First-principles data

luzonite-type InGa3P4, free holes | r2SCAN+SOC | largest ratio of power factor to scattering time at 300 K 15 ×10¹⁰ W/(m K² s) | largest ratio of power factor to scattering time at 600 K 44 ×10¹⁰ W/(m K² s) | largest ratio of power factor to scattering time at 900 K 79 ×10¹⁰ W/(m K² s)
Hg2CdTeSe2 (Cmc21) | r2SCAN+SOC (remark: The undoped crystal's own electrons and holes change the coefficient by 10 μV/K or more up to 10¹⁹ per cm³ at 300 K, up to 10²⁰ at 600 K and up to 10²⁰ at 900 K, and the second set's often at heavier doping and lower temperature too. Those values, of which some even have their sign reversed, hang on the gap, and on giving electrons and holes the same relaxation time. r2SCAN usually makes a gap too narrow. HSE06 gives these bands a gap of 0.29 eV) | intrinsic Seebeck coefficient along the c axis at 300 K -94 μV/K | intrinsic Seebeck coefficient along the c axis at 600 K -91 μV/K | intrinsic Seebeck coefficient along the c axis at 900 K -87 μV/K
Zn2MnAl3S8 (R-3m), evaluated at temperature T = 300 K | DFT-r2SCAN | cutoff frequency for 50% of the phonon heat transport in 100 nm grains 80 cm-1 | cutoff frequency for 90% of the phonon heat transport in 100 nm grains 206 cm-1
NdCrOS2 (C2/m), at 300 K | DFT-r2SCAN | cutoff frequency for 50% of the phonon heat transport in 100 nm grains 101 cm-1 | cutoff frequency for 90% of the phonon heat transport in 100 nm grains 262 cm-1
ScGeTaO6 (P42nm) | DFT-r2SCAN | Kurtz–Perry effective second-harmonic generation coefficient dKP 2.64 pm/V | maximum second-order NLO coefficient d for co-polarized fundamental and SH waves 4.67 pm/V | Miller's rule coefficient Δ 0.056 pm/V
K2SiP2 (Ibam) | r2SCAN+SOC | ratio of a-axis electrical conductivity to relaxation time at 900 K without doping 0.00044 ×10¹⁸ per Ω m s | relaxation-time-normalized electrical conductivity of the undoped crystal parallel to the b axis at 900 K 0.00027 ×10¹⁸ per Ω m s | relaxation-time-normalized electrical conductivity of the undoped crystal parallel to the c axis at 900 K 0.0017 ×10¹⁸ per Ω m s
SnGeO3 (R-3) | r2SCAN+rVV10 | root-mean-square displacement of Sn along one axis at 0 K 0.036 Å | root-mean-square displacement of Ge along one axis at 0 K 0.035 Å | root-mean-square displacement of O along one axis at 0 K 0.053 Å
Sr3ScIrO6 (R-3c) | DFT-r2SCAN | volume per atom 13.7 Å³ per atom